First-principles data

Task: estimate the r2SCAN meta-GGA result for cubic InNaCs2F6 (space group Fm-3m, no. 225).
Answer: Poisson's ratio (Hill) 0.271, longitudinal wave speed c_L in a polycrystal 3.767 km/s, aggregate shear-wave velocity V_S 2.110 km/s and elastic Debye temperature θ_D 269.1 K